SrTa<sub>2</sub>O<sub>6</sub> (strontium metatantalate) (space group No. 123), +2% biaxial strain in (001), no Poisson relaxation by HSE => average nearest-neighbour interatomic distance 2.067 Å, minimum first-shell distance around Ta 1.917 Å, maximum first-shell Ta–neighbour separation r<sub>max</sub> 2.062 Å
Mg<sub>3</sub>Al<sub>3</sub>Si<sub>2</sub>TaO<sub>14</sub> (space group No. 150) by GW (G0W0 from HSE06) => theoretical lowest direct bandgap 7.670 eV
NiAs-type ZrTe (space group P63/mmc) by GGA-PBEsol => formation enthalpy -0.94 eV/atom
tetragonal TlInTe2 (space group I4/mcm) by LDA (VWN) => theoretical bandgap 0.50 eV [experiment: band gap 0.86 eV (indirect)]
GaAl<sub>3</sub>N<sub>3</sub>Sb (space group No. 156) by r2SCAN+rVV10 => volume per atom 14.4 Å^3/atom
ZrSi<sub>5</sub>Ge<sub>6</sub> (space group No. 156) by r²SCAN => volume per atom 22.6 Å^3/atom
AlGaSSe2 (space group Cm), Cm order with 71% unlike pairs by rSCAN (remark: doubtful: it includes the strain energy of another functional's geometry) => total-energy difference E − E(ordered Cc) 0.160 meV/atom
PdCo2Pt5Ni2 (space group P2/m), +2% uniaxial strain along [100], other dimensions held by GGA-PBEsol => total magnetic moment per atom 0.71 μ_B/atom